Within rev-vdW-DF2, the reaction Ru(CH3C(O)CHC(CH2)O)(acac)(CO)2* → Ru(acac)(CO)2* + CH3C(O)CHC(CH2)O* on Ru(0001) (acac: acetylacetonate) (remark: this method puts whole depositions too far uphill) is found to have a reaction energy relative to isolated adsorbed species, without coadsorbate interactions of -0.63 eV. An O atom (bonded to 3 In and 1 Zn; 2.44 Å from the defect) at an O vacancy (charge 0; the missing O was bonded to 3 In and 1 Ga; nearest metals In at 1.6 Å, In at 2.2 Å, In at 2.5 Å, Ga at 2.6 Å and Zn at 3.4 Å) in low-density amorphous structure of InGaZnO4 at 4.75 grams per cubic centimetre was studied in LAK on r²SCAN geometries (remark: such values missed their lab check; a learned potential made the glass; the sign means little, as η is near 1), where its ¹⁷O quadrupole coupling C_Q (eQV_zz/h) equals 1.34 MHz. t-phase (P42/nmc) ZrO2 with Gd and Ti dopants on 12.5% and 6.25% of the cation sites and compensating vacancies on 3.12% of the O sublattice (zero stress, one Zr26Gd4Ti2O62 special quasirandom structure (SQS)) was studied in r²SCAN+rVV10 (remark: the tetragonal cell is distorted, and is tetragonal only on average; the cell is held, and may deform if free), where its effective polar phonon frequency ω_eff equals 248 1/cm. Within transition-state theory on ωB97M-V//r²SCAN+rVV10, the reaction Ru(dmbd)(CO)2* + H2 → Ru(dmbd)(CO)(H2)* + CO (with the co-reactant's H-H bond parted) on Al2O3 (amorphous, 7.2 OH/nm²) with the adsorbate from Ru(dmbd)(CO)3 → Ru(dmbd)(CO)2* + CO (surface cell area 1.11 nm², p = 10 Pa) (remark: not checked against measurements; one patch of a glass that a learned potential made; the slab has a lower form; with estimated vibrations) is found to have a log10 of the surface reaction rate constant relative to the adsorbed state, k in s⁻¹, T = 250 °C of -3.9. Within rev-vdW-DF2//r²SCAN+rVV10, the reaction As (adatom) + Ge (top layer) → As (top layer) + Ge (adatom) (an adatom's exchange into the top layer) on clean Si(001)-2×1, with its top layer of Ge (2.36 nm² cell) (remark: not checked against measurements) is found to have an energy change of the reaction of -0.32 eV and a reaction energy for forming the product at the most favorable site found of -0.40 eV. Within ωB97X-D3(BJ), gaseous WF5(OiPr)⁻ (doublet, anion of: pentafluoro(isopropoxo)tungsten) is found to have a widest F–W–O angle of 174 °. A hydrogen interstitial defect in cubic BAs (in the energetically most favorable arrangement on its migration route) was studied in r2SCAN (remark: not checked against measurements), where its lowest principal elastic dipole moment at charge -1 and E_F = E_v (positive sign: defect expands the lattice) equals 3.5 eV, its middle principal elastic dipole moment at charge -1, Fermi level at VBM (sign convention: positive expands the crystal) equals 3.5 eV and its largest eigenvalue of the defect force-dipole tensor at charge -1, with the Fermi level at the valence band edge (positive when the defect expands the lattice) equals 10.4 eV. An O atom (neighbours Zn at 1.89 Å (which has 4 O), In at 2.05 Å (5 O), In at 2.07 Å (6 O)) in amorphous In-Ga-Zn oxide (In:Ga:Zn = 2:2:1) (defect-free, quenched sample 2, 1 eV broadening, energy scale calibrated to ZnO's measured peak) was studied in r²SCAN with a full core hole (remark: such values missed their lab check; a learned potential made the glass), where its location of the 5th of 5 maxima in the O K-edge absorption cross-section equals 542.4 eV. An O atom (bonded to 1 Ga and 2 Zn; 2.30 Å from the defect) at an O vacancy (charge +2; the missing O was bonded to 1 In and 3 Zn; nearest metals In at 1.6 Å, Zn at 2.5 Å, Zn at 2.5 Å, Zn at 2.7 Å and Ga at 3.0 Å) in In-Ga-Zn oxide (amorphous, 1:1:4 metal atomic ratio) was studied in HSE06 on r²SCAN geometries (remark: such values missed their lab check; a learned potential made the glass), where its ¹⁷O quadrupole coupling C_Q (eQV_zz/h) equals 4.97 MHz. hydroxylated anatase TiO2(001) with 4.7 terminal OH/nm² after adsorption of 6.2 HCl/nm² (surface area of 1.28 nm² per cell) was studied in r²SCAN+rVV10, where its N_broken (back bonds, per cell) equals 0.0. Within r2SCAN, an O atom (bonded to 3 In and 1 Zn; 3.41 Å from the defect) at an O vacancy (charge +2; the missing O was bonded to 2 In, 1 Ga and 1 Zn; nearest metals Zn at 2.0 Å, In at 2.3 Å, In at 2.4 Å, Ga at 2.5 Å and Ga at 2.7 Å) in amorphous In-Ga-Zn oxide (In:Ga:Zn = 4:2:3) (remark: not checked against measurements; a learned potential made the glass; without the cell's charged background, about 0.2 eV higher per unit of positive charge; with the core hole its sign may differ) is found to have an initial-state chemical shift of the O 1s binding energy from its mean in the defect-free film of -0.36 eV and a change in the atom's initial-state O 1s binding energy on introducing the defect of -0.09 eV. A gadolinium-for-tin substitution in rutile SnO2 was studied in HSE06 (remark: a lower state may be missing; not checked against measurements), where its emission FWHM at 300 K for electron capture in charge state 0 equals 0.67 eV. Within r2SCAN, F at the coincidence interface of Ir(111) with TiN(001) (one solute atom per 1.02 nm², matched at 16:11 surface cells, rotated by 4.3°, TiN strained by 3.6% and 0.3%) (remark: this method missed its lab check; an idealized interface, with no sites tried inside the TiN) is found to have a free-surface minus interface segregation energy per solute atom (Rice-Wang, negative = embrittling), with the solute on the TiN fracture surface of -3.62 eV and a change in work of separation per unit area, solute on the TiN fracture surface of -0.57 J m-2. Within r²SCAN+rVV10 with spin–orbit coupling, a single Y atom adsorbed on a suspended h-BN monolayer (remark: such values missed their lab check) is found to have a transition level ε(2+/+) measured from the VBM of -1.11 eV, a charge-state transition energy E(+2/+1) on the absolute vacuum scale of -7.15 eV, a transition level ε(+/0) measured from the VBM of 2.11 eV and a charge-state transition energy E(+1/0) on the absolute vacuum scale of -3.93 eV. Within ωB97M-V//r²SCAN+rVV10, atomic O adsorbed on hydroxylated β-Ga2O3(010), with 5.8 terminal OH and 5.8 bridging OH per nm² (coverage 0.73 per nm², reacted: O2H (with OH from the surface, on Ga)) (remark: not checked against measurements; other products may be lower) is found to have a reactive adsorption energy relative to the gas-phase molecule (negative = exothermic) of -1.85 eV. Within transition-state theory on rev-vdW-DF2//r²SCAN+rVV10, the reaction O-H* + Ru(EtCp)2 → O-Ru(EtCp)* + EtCpH (Ru(EtCp)2 = bis(ethylcyclopentadienyl)ruthenium) at a full inhibitor layer of trimethoxy(propyl)silane (bound by Si(nPr)(OMe)3 + H* → SiC5H13O2* + CH4O; 2.8 per nm²) on amorphous SiO2 with 4.1 OH per nm² (1.45 nm² cell, gas at 10 Pa) (remark: not checked against measurements; from a constrained structure, not a true saddle; one patch of a glass that a learned potential made; the slab has a lower form; with estimated vibrations) is found to have a log10 of the surface reaction rate constant relative to the adsorbed state, k in s⁻¹, T = 250 °C of -55.9.